When a C atom (in a molecule with no bond to the surface; bonded to 3 H and C; one of 3 alike) of intact adsorbed tBuNH2 on amorphous SiO2 bearing 4.1 OH groups per square nanometer (coverage 0.69 per nm²) is calculated with PBEsol ΔSCF on r2SCAN+rVV10 geometries (remark: not checked against measurements; one small patch, and a learned potential made the glass; the surface is metastable, as it has a lower form; at best metastable, as a reacted form is lower), the core-level C 1s binding-energy shift (relative to C bonded to 3 H and C in gaseous tBuNH2) is -0.38 eV.

When a C atom (in a molecule with no bond to the surface; bonded to 3 H and C; one of 2 alike) of intact adsorbed Ru(EtCp)2 on amorphous HfO2 bearing 6.7 OH groups per square nanometer (coverage 0.84 per nm²) is calculated with HSE06 ΔSCF on r2SCAN+rVV10 geometries (remark: not checked against measurements; one small patch, and a learned potential made the glass), the core-level C 1s binding-energy shift (relative to C bonded to 3 H and C in gaseous Ru(EtCp)2) is -1.11 eV.